With DFT-r2SCAN, we obtain for an In atom (bonded to 5 O; 3.74 Å from the defect) at an O vacancy holding one H (charge +1; as H on metal; the missing O was bonded to 1 In, 1 Ga and 1 Zn; nearest metals In at 2.1 Å, Zn at 2.4 Å, Ga at 3.3 Å, In at 3.5 Å and Zn at 3.7 Å) in InGaZnO4 in a low-density amorphous state at 5.24 g/cm³ (remark: such values missed their lab check, which had only other elements; a learned potential made the glass; includes a lasting rearrangement of the glass) a ¹¹⁵In NMR quadrupolar coupling parameter C_Q of 255 MHz and a quadrupole asymmetry parameter η of 0.19.